MACE-MPA-0 (machine-learned potential) predicts that silver lead bromide (AgPbBr<sub>3</sub>) [Pm, no. 6] has a B<sub>0</sub> of 16 GPa.

PBEsol predicts that intermetallic Li<sub>2</sub>IrIn [F-43m, no. 216] has a ρ(300 K) of 7.5 μΩ-cm.

r2SCAN gives intermetallic LaCo<sub>3</sub>Pd<sub>2</sub> [Cmmm, no. 65] (-3% [010] uniaxial strain) a unit-cell parameter a of 5.582 Å, a b of 8.489 Å, a c lattice constant of 4.104 Å, a crystallographic density D<sub>x</sub> of 9.026 g/cm³, an average distance from each atom to its closest neighbor of 2.521 Å and a smallest first-neighbour distance of cobalt of 2.331 Å.

LDA (VWN) gives BaMgO2 [P4/mmm] (remark: doubtful: the gap is so narrow that the bands may be crossed or inverted) a theoretical E<sub>gap</sub> of 0.05 eV.

optB86b-vdW gives platinum sulfide (PtS) [P4<sub>2</sub>/mmc, no. 131] (under biaxial strain of -1.6% in the (110) plane) a lowest zone-center optical phonon frequency (negative if imaginary) of 103.1 cm⁻¹.

PET-MAD-S 1.6 (machine-learned potential) gives Al<sub>4</sub>AsNP<sub>2</sub> [Pm, no. 6] a ΔE<sub>f</sub> of -0.71 eV/atom.

HSE06 gives GeSiO4 [C2221] an average volume per atom of 15.1 Å3/atom.

PBEsol gives Al<sub>3</sub>AsP<sub>2</sub> [Imm2, no. 44] (under biaxial strain of -1.6% in the (001) plane) a strain energy of 4.260 meV atom⁻¹ and a mean in-plane stress σ<sub>∥</sub> (positive = tensile) of -2.010 GPa.